Simulation summary

## diamond cubic Si [Fd-3m], Ge on Si's site next to Te on Si's site, net spin 1 μB at charge +1 and 0 μB at charge 0
DFT-r2SCAN results
remark: depends on the cell's size; from an extrapolated curve; such barriers missed their lab check, and real ones can be far lower
classical e⁻ capture barrier (CCD curve crossing, q_initial = +1): 0.27 eV